Simulation summary

We ran transition-state theory on rev-vdW-DF2//r2SCAN+rVV10 (no better than guessing on published processes) on the initial uptake of bis(cyclopentadienyl)ruthenium after the inhibitor ethanol (100 Pa; a full layer wherever it stays) on bare TiN(100) versus amorphous SiO2 with 4.1 OH per nm² (precursor at 10 Pa) (remark: this method missed its lab check on sticking probabilities; first steps on ideal surfaces, not a film's selectivity; one patch of a glass that a learned potential made; the slab has a lower form; this approach missed its lab check on selectivity; uptake on TiN(100) may be too low) and found that its log10 of the uptake rate on TiN(100) over that on SiO2 (150 °C) is -20.0, its log10 of the uptake rate on TiN(100) over that on SiO2 (250 °C) is -17.0 and its log10 of the uptake rate on TiN(100) over that on SiO2 (350 °C) is -14.9.